At the r2SCAN+rVV10 level, ordered Ba0.2Sr0.6Ca0.2Pt (Cmcm, orthorhombic) shows a formation energy per atom of -0.82 eV atom⁻¹.